Calculated properties

ThRuSb2 (space group P4/nmm); DFT-HSE06; computed E_gap: 0.00 eV
CaHgSiO₄·H₂O (space group Cc, #9); r2SCAN shifted to the HSE06 gap; long-wavelength index of refraction: 1.77; optical dielectric constant: 3.14; n at 589 nm: 1.80; Δn (long-wavelength limit): 0.090; Δn(589 nm): 0.102; V-number: 35